Task: estimate the r2SCAN+SOC result for the Cl_{F} defect in a sheet of FTi (1 out of 18).
Answer: DOS within ~0.4 eV of E_F 0.414 states/eV per atom

Task: estimate the EAM (force field) result for Pd7Au5 (C2/m) (remark: without LO-TO splitting).
Answer: highest Γ-point phonon frequency 174 1/cm

Q: What does vdW-DF-cx give for Ga substituting for In (site 3 of 4) in In4Al4P7As (Pm) (1 in 8) (remark: doubtful: it includes the strain energy of another functional's geometry)?
A: The substitution energy E_sub is -0.39 eV.

Task: estimate the PET-OMat-S (machine-learned potential) result for the (010) surface of MgBeCd2Te4 (Cm) (8.8 Å film).
Answer: surface energy 0.19 J/m²